According to r²SCAN, GeTaO<sub>3</sub> (space group C2) has a mean bond length at the Ge site for 2-fold coordination of 2.127 Å.